{"formula": "gas-phase reaction ZnCl2(NMe3) → ZnCl2 + NMe3", "xc": "ωB97M-V//PBE0-D3(BJ)", "remark": "not checked against measurements", "bond dissociation energy at 298 K (as an enthalpy) [kJ/mol]": 101.1, "Gibbs free energy change of the reaction at 298 K and 1 bar [kJ/mol]": 61, "Gibbs free energy change of the reaction at 500 K and 1 bar [kJ/mol]": 33, "Gibbs free energy change of the reaction at 700 K and 1 bar [kJ/mol]": 5}
{"formula": "the gas-phase reaction PMe2(NEt2) → PMe2 + NEt2", "xc": "PBE0-D3(BJ)", "remark": "not checked against measurements", "bond dissociation energy at 298 K (as an enthalpy) [kJ/mol]": 271.8, "entropy of reaction at 298 K and 1 bar [J/(mol K)]": 192}
{"formula": "the gas-phase reaction BaCp2 → BaCp + Cp", "xc": "PBE0-D3(BJ)", "remark": "not checked against measurements", "bond dissociation energy at 298 K (as an enthalpy) [kJ/mol]": 365.5, "entropy of reaction at 298 K and 1 bar [J/(mol K)]": 161}
{"formula": "the gas-phase reaction Zr(NMe2)2(OiPr)2 → Zr(NMe2)(OiPr)2 + NMe2", "xc": "CCSD(T)//PBE0-D3(BJ)", "remark": "not checked against measurements", "bond dissociation energy at 298 K (as an enthalpy) [kJ/mol]": 361.8}
{"formula": "gas-phase reaction Ga(NMe2)3 → Ga(NMe2)2 + NMe2", "xc": "ωB97M-V//PBE0-D3(BJ)", "remark": "not checked against measurements", "bond dissociation energy at 298 K (as an enthalpy) [kJ/mol]": 309.8, "Gibbs free energy change of the reaction at 298 K and 1 bar [kJ/mol]": 249, "Gibbs free energy change of the reaction at 500 K and 1 bar [kJ/mol]": 207, "Gibbs free energy change of the reaction at 700 K and 1 bar [kJ/mol]": 166}
{"formula": "gas-phase reaction BCl2(OMe) → BCl(OMe) + Cl", "xc": "r²SCAN-D4//PBE0-D3(BJ)", "remark": "not checked against measurements", "bond dissociation energy at 298 K (as an enthalpy) [kJ/mol]": 489.7}
{"formula": "gas-phase reaction BMe2(StBu) → BMe2 + StBu", "xc": "r²SCAN-D4//PBE0-D3(BJ)", "remark": "not checked against measurements", "bond dissociation energy at 298 K (as an enthalpy) [kJ/mol]": 417.7}
{"formula": "gas-phase reaction NbMeF4 → NbF4 + Me", "xc": "r²SCAN-D4//PBE0-D3(BJ)", "remark": "not checked against measurements", "bond dissociation energy at 298 K (as an enthalpy) [kJ/mol]": 229.8}
{"formula": "the gas-phase reaction Ta(CF3)Cl4 → Ta(CF3)Cl3 + Cl", "xc": "CCSD(T)//PBE0-D3(BJ)", "bond dissociation energy at 298 K (as an enthalpy) [kJ/mol]": 359.5}
{"formula": "gas-phase reaction GeH2(NH2Me) → GeH2 + MeNH2", "xc": "ωB97M(2)//PBE0-D3(BJ)", "remark": "not checked against measurements", "bond dissociation energy at 298 K (as an enthalpy) [kJ/mol]": 111.2}
{"formula": "gas-phase reaction TeHMe → TeH + Me", "xc": "ωB97M(2)//PBE0-D3(BJ)", "remark": "spin-orbit coupling is treated only roughly", "bond dissociation energy at 298 K (as an enthalpy) [kJ/mol]": 225.2}
{"formula": "the gas-phase reaction BEtCl2 → BCl2 + Et", "xc": "ωB97M(2)//PBE0-D3(BJ)", "remark": "not checked against measurements", "bond dissociation energy at 298 K (as an enthalpy) [kJ/mol]": 436.2}
{"formula": "the gas-phase reaction Zr(OMe)3(OEt) → Zr(OMe)2(OEt) + OMe", "xc": "PBE0-D3(BJ)", "remark": "not checked against measurements", "bond dissociation energy at 298 K (as an enthalpy) [kJ/mol]": 447.1, "entropy of reaction at 298 K and 1 bar [J/(mol K)]": 182}
{"formula": "gas-phase reaction SiMe3(tBu) → SiMe3 + tBu", "xc": "ωB97M-V//PBE0-D3(BJ)", "bond dissociation energy at 298 K (as an enthalpy) [kJ/mol]": 352.4, "Gibbs free energy change of the reaction at 298 K and 1 bar [kJ/mol]": 291, "Gibbs free energy change of the reaction at 500 K and 1 bar [kJ/mol]": 249, "Gibbs free energy change of the reaction at 700 K and 1 bar [kJ/mol]": 208}
{"formula": "gas-phase reaction HfF4(PMe3) → HfF4 + PMe3", "xc": "PBE0-D3(BJ)", "remark": "not checked against measurements", "bond dissociation energy at 298 K (as an enthalpy) [kJ/mol]": 89.0, "entropy of reaction at 298 K and 1 bar [J/(mol K)]": 143}
{"formula": "gas-phase reaction SnH2(NH2Me) → SnH2 + MeNH2", "xc": "PBE0-D3(BJ)", "remark": "not checked against measurements", "bond dissociation energy at 298 K (as an enthalpy) [kJ/mol]": 99.6, "entropy of reaction at 298 K and 1 bar [J/(mol K)]": 137}